First-principles data

RhCl(CO) adsorbed on the Rh(111) surface
functional: optB88-vdW//rev-vdW-DF2
remark: the same calculation in rev-vdW-DF2 missed its lab check
formation energy relative to Rh(s), CH₄(g), H₂O(g), HCl(g) and H₂(g): 0.25 eV

gas-phase dissociative electron attachment e⁻ + SnMe2(vinyl) → SnMe(vinyl) + CH3⁻
functional: B2GP-PLYP-D3(BJ)//ωB97X-D3(BJ)
remark: not checked against measurements
thermodynamic threshold (T = 0 K): 1.54 eV